First-principles data

GGA-PBEsol gives ZnGa2Se2 (C2/m) (on the lattice of HgGa2Se2) an avg. NN distance r$_{NN}$ of 2.703 angstrom and a ⟨d⟩ from the Zn site to its 12 NNs of 3.729 angstrom.

GGA-PBEsol predicts that intermetallic Ba$_2$Li (#140) (constrained to the Ba$_2$Zn lattice) has an avg. NN distance r$_{NN}$ of 3.519 angstrom and a ⟨d⟩ from the Li site to its 10 NNs of 3.566 angstrom.

GGA-PBEsol predicts that PbMgSnS3 (P3m1) (on the lattice of PbCdSnS3) has an avg. NN distance r$_{NN}$ of 2.796 angstrom and a ⟨d⟩ from the Mg site to its 6 NNs of 2.702 angstrom.

HSE predicts that H$_4$SnNI$_3$ (#146) (constrained to the H$_4$SnNBr$_3$ lattice) has an avg. NN distance r$_{NN}$ of 1.724 angstrom and an avg. 1NN shell distance (I site) of 2.481 angstrom.

r²SCAN predicts that Nd2CuO4-type La$_2$PdO$_4$ (constrained to the La$_2$CuO$_4$ lattice) has an avg. NN distance r$_{NN}$ of 2.206 angstrom and a ⟨d⟩ from the Pd site to its 4 NNs of 1.996 angstrom.

r²SCAN gives In5Al3P4Sb4 (R3m) (on the lattice of In5Al3As4Sb4) an avg. NN distance r$_{NN}$ of 2.598 angstrom and a ⟨d⟩ from the P site to its 4 NNs of 2.605 angstrom.

r²SCAN predicts that TaTe$_4$ (tantalum tetratelluride) (#124) (+1.6% axial strain along [001] at fixed cross-section) has an avg. NN distance r$_{NN}$ of 2.899 angstrom, a minimum distance from Ta to its nearest neighbors of 2.899 angstrom and a longest Ta bond length in the first coordination shell of 2.899 angstrom.

r²SCAN predicts that LaAgPt2Zn2 (Cccm) (on the lattice of LaAgPt2Al2) has an avg. NN distance r$_{NN}$ of 2.695 angstrom and a ⟨d⟩ from the Zn site to its 6 NNs of 2.596 angstrom.

r2SCAN+rVV10 gives CaReBr$_5$Cl (#1) (constrained to the CaMnBr$_5$Cl lattice) an avg. NN distance r$_{NN}$ of 2.507 angstrom and a ⟨d⟩ from the Re site to its 6 NNs of 2.497 angstrom.

r²SCAN predicts that In$_3$Ga$_4$P$_4$As$_3$ (#160) (constrained to the In$_3$Al$_4$P$_4$As$_3$ lattice) has an avg. NN distance r$_{NN}$ of 2.454 angstrom and a ⟨d⟩ from the Ga site to its 4 NNs of 2.437 angstrom.

r²SCAN predicts that the yttrium gallium nitride YGa$_3$N$_4$ (#121) (constrained to the InGa$_3$N$_4$ lattice) has an avg. NN distance r$_{NN}$ of 1.969 angstrom and a ⟨d⟩ from the Y site to its 4 NNs of 2.191 angstrom.

r²SCAN predicts that intermetallic TaIr$_5$ (#65) (under biaxial strain of +1.5% in the (001) plane, other dimensions fixed) has an avg. NN distance r$_{NN}$ of 2.735 angstrom, a minimum distance from Ta to its nearest neighbors of 2.743 angstrom and a longest Ta bond length in the first coordination shell of 2.788 angstrom.

r²SCAN gives intermetallic AgScZr$_2$ (#25) (constrained to the MgScZr$_2$ lattice) an avg. NN distance r$_{NN}$ of 3.115 angstrom and a ⟨d⟩ from the Ag site to its 12 NNs of 3.220 angstrom.

r²SCAN predicts that the lutetium titanium silicide LuTiSi (#129) (constrained to the LuTiGe lattice) has an avg. NN distance r$_{NN}$ of 2.779 angstrom and a ⟨d⟩ from the Si site to its 9 NNs of 2.842 angstrom.

r²SCAN predicts that the magnesium cadmium zinc selenide Mg$_2$CdZn$_2$Se$_5$ (#119) (constrained to the Mg$_2$CdZn$_2$S$_5$ lattice) has an avg. NN distance r$_{NN}$ of 2.406 angstrom and a ⟨d⟩ from the Se site to its 4 NNs of 2.424 angstrom.

rVV10 gives the lead nickel fluoride Pb$_2$NiF$_6$ (#147) (constrained to the Sn$_2$NiF$_6$ lattice) an avg. NN distance r$_{NN}$ of 2.158 angstrom and a ⟨d⟩ from the Pb site to its 9 NNs of 2.623 angstrom.

r²SCAN gives Ca2SF2 (P-3m1) (+3% shear strain between [0001] and [1-100]) an avg. NN distance r$_{NN}$ of 2.431 angstrom, a minimum distance from S to its nearest neighbors of 2.801 angstrom and a longest S bond length in the first coordination shell of 2.849 angstrom.

r²SCAN gives YZn3InO6 (R3m) (on the lattice of ScZn3InO6) an avg. NN distance r$_{NN}$ of 1.982 angstrom and a ⟨d⟩ from the Y site to its 5 NNs of 2.105 angstrom.

GGA-PBEsol gives the zirconium palladium germanide ZrPdGe$_2$ (#129) (constrained to the ZrAuGe$_2$ lattice) an avg. NN distance r$_{NN}$ of 2.696 angstrom and a ⟨d⟩ from the Pd site to its 8 NNs of 2.670 angstrom.

r²SCAN gives intermetallic W$_2$Nb (#65) (constrained to the W$_2$Re lattice) an avg. NN distance r$_{NN}$ of 2.709 angstrom and a ⟨d⟩ from the Nb site to its 8 NNs of 2.727 angstrom.

GGA-PBEsol predicts that the sodium silver selenide NaAgSe (#67) (constrained to the NaAgS lattice) has an avg. NN distance r$_{NN}$ of 2.513 angstrom and a ⟨d⟩ from the Se site to its 2 NNs of 2.409 angstrom.

r²SCAN gives Rh2PtInB (P4/mmm) (keeping the Rh2NiInB lattice) an avg. NN distance r$_{NN}$ of 2.165 angstrom and a ⟨d⟩ from the Pt site to its 2 NNs of 1.943 angstrom.

r2SCAN+D3(BJ) predicts that NbS$_2$IBr (#2) (constrained to the NbSe$_2$IBr lattice) has an avg. NN distance r$_{NN}$ of 2.448 angstrom and an avg. 1NN shell distance (S site) of 2.017 angstrom.

r²SCAN predicts that VHfCN (#119) (constrained to the TiHfCN lattice) has an avg. NN distance r$_{NN}$ of 2.159 angstrom and a ⟨d⟩ from the V site to its 6 NNs of 2.231 angstrom.

r²SCAN predicts that intermetallic Mo$_3$Rh (#223) (constrained to the Nb$_3$Rh lattice) has an avg. NN distance r$_{NN}$ of 2.650 angstrom and a ⟨d⟩ from the Mo site to its 14 NNs of 2.991 angstrom.

r²SCAN predicts that Sn2STe (R-3m) (on the lattice of Pb2STe) has an avg. NN distance r$_{NN}$ of 3.100 angstrom and a ⟨d⟩ from the Sn site to its 6 NNs of 3.128 angstrom.

r²SCAN gives half-Heusler YPdSb (#216) (under biaxial strain of -3.6% in the (001) plane, other dimensions fixed) an avg. NN distance r$_{NN}$ of 2.780 angstrom, a minimum distance from Pd to its nearest neighbors of 2.780 angstrom and a longest Pd bond length in the first coordination shell of 2.780 angstrom.

r²SCAN predicts that Cd$_4$SnSiO$_8$ (#82) (constrained to the Zn$_4$SnSiO$_8$ lattice) has an avg. NN distance r$_{NN}$ of 1.888 angstrom and a ⟨d⟩ from the Cd site to its 4 NNs of 2.156 angstrom.

HSE06+D3 gives 2H-CrS2 (P63/mmc) (+3.6% shear strain between [11-20] and [0001]) an avg. NN distance r$_{NN}$ of 2.247 angstrom, a minimum distance from S to its nearest neighbors of 2.247 angstrom and a longest S bond length in the first coordination shell of 2.247 angstrom.

r²SCAN predicts that intermetallic Nb$_3$Sc$_2$Zn (#123) (constrained to the Zr$_3$Sc$_2$Zn lattice) has an avg. NN distance r$_{NN}$ of 3.048 angstrom and a ⟨d⟩ from the Nb site to its 12 NNs of 3.148 angstrom.

r²SCAN gives the titanium platinum nickel germanide Ti$_2$PtNiGe$_2$ (#160) (+2% axial strain along [0001] at fixed cross-section) an avg. NN distance r$_{NN}$ of 2.479 angstrom, a minimum distance from Ni to its nearest neighbors of 2.446 angstrom and a longest Ni bond length in the first coordination shell of 2.497 angstrom.

r²SCAN predicts that intermetallic CaBi (#194) (under biaxial strain of +1.6% in the (0001) plane, other dimensions fixed) has an avg. NN distance r$_{NN}$ of 3.325 angstrom, a minimum distance from Ca to its nearest neighbors of 3.325 angstrom and a longest Ca bond length in the first coordination shell of 3.325 angstrom.